DFT results

formula & system & functional & remark & energy of the initial state relative to the neutral dangling bond alone, H2 in the gas and an electron at the conduction edge of Si0.5Ge0.5 [eV] & energy of the transition state relative to the neutral dangling bond alone, H2 in the gas and an electron at the conduction edge of Si0.5Ge0.5 [eV] & energy of the final state relative to the neutral dangling bond alone, H2 in the gas and an electron at the conduction edge of Si0.5Ge0.5 [eV] \\
\hline
near-interface Ge dangling-bond defect backed by one Ge and two Si at SiO$_{2}$ on relaxed Si$_{0.5}$Ge$_{0.5}$(001) & 0.5 Å into the Si0.5Ge0.5 from interface 2, total charge -1, reaction: Ge-H + H in a bond of the channel → bare Ge + H2 & DFT (r2SCAN) & one path at one site in one model; the bonds that change differ from those named; may include a change elsewhere in the stack; the same calculation in HSE06 missed its lab check & 0.04 & 1.03 & -0.36 \\